Computed values

Within r²SCAN with independent particles and HSE06's gap, at 589 nm, mercurous molybdate in C2/c is found to have an optical birefringence at λ = 589 nm (provided ħω is below the direct bandgap) of 0.640 and a real part of the refractive index at 589 nm (provided the direct gap exceeds the photon energy) of 2.40.
Mg6NbO8 in Cmmm was studied in r²SCAN with independent particles and G0W0's gap, at 589 nm, where its optical birefringence at λ = 589 nm (provided ħω is below the direct bandgap) equals 0.272 and its real part of the refractive index at 589 nm (provided the direct gap exceeds the photon energy) equals 1.87.